HSE predicts that the Ta$_4$VMn$_5$(101) surface (P4/mmm, No. 123) (11.7 Å slab) (remark: doubtful: it includes the strain energy of another functional's geometry) has a surface energy σ of 3.9 J m-2. DFT-LDA gives Y3PdAl3Si2 (P-62m) a density of states N(E) averaged over approximately E$_F$ ± 0.2 eV of 0.413 states/eV per atom. r²SCAN gives the HfZr$_5$In$_6$(001) surface (Immm, No. 71) (13.2 Å slab) a surface energy σ of 1.3 J m-2. GGA-PBEsol predicts that the (0001) surface of Ta2Mo3 (R-3m) (4.6 Å film) has a density of states N(E) averaged over approximately E$_F$ ± 0.2 eV of 1.282 states/eV per atom. HSE gives a (110) film of FeIr$_4$Zn (thickness ~8 Å, Mn replacing the outermost Fe atoms) a work function of 5.0 eV. r²SCAN predicts that Ba$_2$SrAu$_3$In$_9$ (Fmm2, No. 42) has a density of states N(E) averaged over approximately E$_F$ ± 0.4 eV of 0.394 states/eV per atom and a formation energy referenced to the I4mm phases of BaAuIn$_3$ and SrAuIn$_3$ of 2.066 meV per atom. OFR2 predicts that Mg$_2$Ag$_2$BiSb (Imma, No. 74) has a density of states N(E) averaged over approximately E$_F$ ± 0.4 eV of 0.190 states/eV per atom. r²SCAN+rVV10 gives the FrInO$_2$(110) surface (I-42d, No. 122) (20.2 Å slab) a calculated band gap of 1.7 eV. HSE gives the CdSnZnO$_3$(010) surface (P2$_1$/m, No. 11) (8.8 Å slab) a mean nearest-neighbor separation of 2.026 Å, a slab thickness between the outermost nuclei of 6.435 Å and a minimum nearest-neighbour distance of 1.885 Å. r²SCAN+SOC predicts that ordered W$_{0.5}$Mo$_{0.5}$ (P4/nmm, No. 129) has a density of states N(E) averaged over approximately E$_F$ ± 0.4 eV of 0.504 states/eV per atom. TM gives the BaScCuSe$_3$(010) surface (P2$_1$/m, No. 11) (8.0 Å slab) a VBM depth below vacuum of 4.7 eV. GGA-PBEsol predicts that a neutral Au-on-As antisite in Ca2Au2AsSb (P3m1) (24-atom cell, from the pure elements) has an energy of formation of 0.6 eV. HSE06+D3(BJ) predicts that a neutral vacant selenium site (site 3 of 4) in HfPt$_2$S$_2$Se$_4$ (P3m1, No. 156) (36-atom cell, chemical potentials of the pure elements) (remark: doubtful: it includes the strain energy of another functional's geometry) has an energy of formation of 2.5 eV. r²SCAN gives FePtPdNi (I-4m2, No. 119) a density of states N(E) averaged over approximately E$_F$ ± 0.2 eV of 0.854 states/eV per atom, a mean Fermi speed of 2.994 10⁵ m/s, a spin polarization ratio near the Fermi energy of -62.20 % and a largest local spin magnetic moment μ$_{spin}$ of 3.332 μB. r²SCAN gives Ga$_5$AlAs$_5$Sb (Pm, No. 6) an a-axis lattice constant of 7.040 Å, a cell parameter along the b axis of 4.064 Å and a c-axis lattice parameter of 9.955 Å. HSE12s predicts that a (100) film of TiAu (around 14 Å in thickness) has a calculated band gap of 0.0 eV. GGA-PBEsol predicts that quaternary Heusler TiFeCoSn (remark: without LO-TO splitting) has a highest optical phonon frequency at Γ of 234 cm-1. SOGGA11 predicts that tungsten at the titanium position in TiIrSi (P31m, No. 157) (1/9 substitution) has a density of states N(E) averaged over approximately E$_F$ ± 0.4 eV of 0.654 states/eV per atom. r²SCAN gives manganese at the titanium position in calcite-type titanium borate (1/8 substitution) (remark: doubtful: the run may have ended in a false, metastable or unconverged electronic or spin state) a spin polarization ratio near the Fermi energy of 99.91 %. r²SCAN gives AgAl$_5$Se$_8$ (P-42m, No. 111) a volume per atom of 25 Å^3/atom. r²SCAN gives the SrAgIn(10-10) surface (P-62m, No. 189) (20.2 Å slab) a surface energy σ of 0.7 J m-2. OFR2 predicts that ordered Al$_{0.5}$Ga$_{0.5}$BiS$_2$ (C2/m, No. 12) has a density of states N(E) averaged over approximately E$_F$ ± 0.4 eV of 0.113 states/eV per atom. HSE gives the (11-20) surface of CuBiS2 (R-3m) (8.3 Å film) a mean nearest-neighbor separation of 2.251 Å, a slab thickness between the outermost nuclei of 6.260 Å and a minimum nearest-neighbour distance of 2.145 Å. HSE12 predicts that Ca$_3$Ga$_2$O$_6$ (I4/mmm, No. 139) has a calculated min. direct gap of 4.656 eV. r²SCAN gives Ag$_6$Cu (R-3, No. 148) a density of states N(E) averaged over approximately E$_F$ ± 0.2 eV of 0.255 states/eV per atom. optB88-vdW gives a neutral Pt-on-Ga antisite (5-fold site) in Y2PtCu4Ga3 (P-4m2) (30-atom cell, from the pure elements) (remark: doubtful: it includes the strain energy of another functional's geometry) an energy of formation of -0.3 eV. GGA-PBEsol gives In2Te (C2/m) a minimum nearest-neighbour distance of 3.040 Å. HSE gives Ta on the Hf site in Al1 Hf1 Ir2 Sr1 (I-4m2) (1 out of 5) a density of states N(E) averaged over approximately E$_F$ ± 0.4 eV of 0.427 states/eV per atom. r²SCAN gives a neutral interstitial oxygen atom in Ti$_5$Al$_2$C$_2$N (R-3m, No. 166) (40 atoms per supercell) a max. displacement of host atoms of 0.125 Å. mBJ predicts that a neutral Li-on-Sb antisite in NaLi2Sb (Fm-3m) (32-atom cell) (remark: doubtful) has a net spin magnetisation per cell of 2 μB. HSE12 predicts that a (10-11)-oriented surface of LaYO$_3$ (lanthanum yttrium oxide) (P6/mmm, No. 191) (4.0 Å slab) has a VBM depth below vacuum of 5.1 eV. r²SCAN gives TiGeN$_2$O (Cc, No. 9) a calculated band gap of 3.0 eV.